With ωB97X-D3(BJ), we obtain for gaseous Nb(CF3)Cl4⁻ (doublet, anion of: tetrachloro(trifluoromethyl)niobium) a lowest Hirshfeld atomic spin density among the Cl atoms of 0.00 and a maximum Hirshfeld spin population ρ_s(Cl) of 0.06.